DFT results

indium gallium telluride (In2GaTe3) (No. 71), (100)-oriented surface, 8.7 Å film by PBE -> density of states within about 0.2 eV of the Fermi level 0.462 states/eV per atom
B1 Ga1 Sb2 (No. 115), neutral Sb antisite on the Ga site, 64-atom cell by PBE (remark: doubtful) -> net spin moment of the cell 0.240 μB, largest spin moment on one atom 0.014 μB
RuCoNiAl (F-43m), (110) surface, 6.1 Å film by PBEsol -> density of states within about 0.2 eV of the Fermi level 1.536 states/eV per atom, spin polarisation near the Fermi level -20.54 %, largest spin moment on one atom 1.433 μB
tantalum(III) nitride (TaN) (No. 164) by WC -> density of states within about 0.4 eV of the Fermi level 0.256 states/eV per atom
cadmium mercury zinc telluride (CdHgZnTe3) (No. 44), (010)-oriented surface, 9.0 Å film by SevenNet-l3i5 (machine-learned potential) -> surface energy 0.14 J/m²
2H β-gallium monoselenide, 2D sheet, 4 layers by PBE+D3(BJ) -> mean distance to the nearest neighbour 2.467 Å, height between the outermost atoms 28.78 Å, mean spacing of the layers 7.983 Å
hcp Rh (P63/mmc), (0001) surface, 17.5 Å film by PBE -> work function 5.19 eV; vs measured: Rh (phase not stated): work function = 4.8 eV (Richardson constant also fitted, thermionic emission)
MnP-type vanadium monoarsenide(100) surface, 11.7 Å film by PBE -> density of states within about 0.2 eV of the Fermi level 0.825 states/eV per atom